Computed values

At the PBEsol level, hexagonal PbGe₃ in P6̄m2, no. 187 shows a ΔHf of 0.19 eV atom⁻¹. According to rVV10, Si2CGe in P-6m2 has a unit-cell parameter a of 3.647 angstrom, a c-axis lattice parameter of 7.704 angstrom, a mass per unit volume of 2.635 g cm⁻³, an average nearest-neighbor distance of 2.106 angstrom, a min. Ge–1NN distance of 2.106 angstrom and a longest Ge bond length in the first coordination shell of 2.106 angstrom. According to LDA, monoclinic MoSeS in C2/m, no. 12 ((100) in-plane biaxial strain of -2%) has a reciprocal of the direction-averaged inverse hole effective mass of 0.945 mₑ, a strain energy of 12.63 meV/atom and a mean in-plane normal stress in the tension-positive convention of -5.670 GPa. In experiments on unstrained Sb (A7, alpha-arsenic type, R-3m), a = 4.3, c = 11.252 Å. In experiments on unstrained Sb (trigonal, R-3m), the density is 6.62 g/cm³ (293 K). At the PBE level, rhombohedral Sb in R3̄m, no. 166 (uniaxial strain ε = -2.25% along [11̄00]) shows a unit-cell parameter a of 4.312 angstrom, a c-axis lattice parameter of 11.59 angstrom, a mass per unit volume of 6.406 g cm⁻³, an average nearest-neighbor distance of 2.928 angstrom, a min. Sb–1NN distance of 2.928 angstrom and a longest Sb bond length in the first coordination shell of 3.424 angstrom. According to revTPSS, Ni3Cu3Sn2 in R3m has an electronic DOS in a window of about ±0.2 eV centered on the Fermi energy of 0.474 states/eV per atom. According to PET-OMat-S (machine-learned potential), monoclinic Mg₅S₃Se₂ in Cm, no. 8 has a ΔHf of -1.35 eV atom⁻¹. At the rSCAN level, cubic Li₃SbS₄ in I4̄3m, no. 217 shows a ΔHf of -0.86 eV atom⁻¹. At the PBE level, rhombohedral Zr₃Co₈Al in R3m, no. 160 shows a unit-cell parameter a of 4.836 angstrom and a c-axis lattice parameter of 23.71 angstrom. At the rev-vdW-DF2 level, monoclinic GeSnO₂ in P2₁/m, no. 11 (using the CdSnO₂ cell parameters) shows an average nearest-neighbor distance of 2.142 angstrom and an average distance from the Ge site to its 4 nearest neighbors of 2.143 angstrom. At the PET-OMat-S (machine-learned potential) level, orthorhombic TiSi in Cmmm, no. 65 (initial space group Amm2) shows an average volume per atom of 14.6 Å3/atom. At the PBE level, monoclinic Ti₆TaVC₄ in Cm, no. 8 (under 6 GPa pressure) shows a longest Ti bond length in the first coordination shell of 2.115 angstrom and a dilatation ΔV/V of -3.606 %. According to CHGNet 0.3.0 (machine-learned potential), tetragonal Sr₂MnSnO₆ in P4/mmm, no. 123 (remark: not the ground state) has a lowest zone-center optical phonon frequency (negative if imaginary) of -229.8 cm-1.